Simulation summary

Within r2SCAN+rVV10, the reaction N-[C6H12BO2]* + MoO2Cl2 → N-MoOCl2(O[C6H12BO2])* at a full inhibitor layer of pinacolborane (bound by HBpin + H* → BC6H12O2* + H2; 1.7 per nm²) on a-Si₃N₄ with an areal density of 4.3 per nm² for NH₂ and 4.3 per nm² for NH (simulation cell cross-section 1.16 nm²) (remark: not checked against measurements; its edge-sharing tetrahedra may be unusually reactive; one patch of a glass that a learned potential made; the slab has a lower form) is found to have an energy of the transition state with respect to the separated reactants of 0.59 eV, a barrier height measured from the adsorbed state of 1.49 eV and a reaction energy before product desorption, relative to the separated reactants of -0.62 eV.

The reaction Ru(EtCp)2 → C14H17Ru* + H* (by C-H scission; Ru(EtCp)2 = bis(ethylcyclopentadienyl)ruthenium) at a full inhibitor layer of butylphosphonic acid (bound by BuPO3H2 → PC4H10O3* + ½ H2; 5.7 per nm²), less one molecule per cell, on bare ruthenium(0001) (simulation cell cross-section 1.57 nm²) was studied in rev-vdW-DF2//r2SCAN+rVV10 (remark: not checked against measurements; the reference layer relaxed to a lower form), where its energy of the transition state with respect to the separated reactants equals 1.68 eV, its barrier height measured from the adsorbed state equals 2.35 eV, its increase in TS energy caused by the inhibitor, relative to the uninhibited surface, each at its best site equals 3.51 eV and its reaction energy before product desorption, relative to the separated reactants equals 1.61 eV.

Within optB88-vdW//r2SCAN+rVV10, the reaction [C4H4N]* + MoCl5 → Cl* + [C4H4N]MoCl4 at a full inhibitor layer of pyrrole (bound by pyrrole + OH* → C4H4N* + H2O; 2.7 per nm²) on amorphous Al₂O₃ with 7.2 OH/nm² (simulation cell cross-section 1.11 nm²) (remark: not checked against measurements; from a constrained structure, not a true saddle; one patch of a glass that a learned potential made; the slab has a lower form) is found to have an energy of the transition state with respect to the separated reactants of 0.21 eV and a barrier height measured from the adsorbed state of 1.75 eV.

The reaction Si-C + H2O → Si-OH + H-C of one molecule with one Si-C bond in amorphous organosilicate dielectric (SiCOH) with a CH₂ bridge fraction of 0.25 (model composition Si₃₂C₁₆O₄₈H₃₂) (avg. over 3 typical bond sites) was studied in rev-vdW-DF2 on r2SCAN+rVV10 geometries (remark: barely checked against measurements; the glass is a bond-switching model; probably about 0.2 eV too low, to judge by coupled cluster on molecules), where its transition-state energy relative to the gas-phase molecule and pristine glass equals 1.87 eV and its E_act with respect to the molecule's most favorable state next to the bond equals 2.28 eV.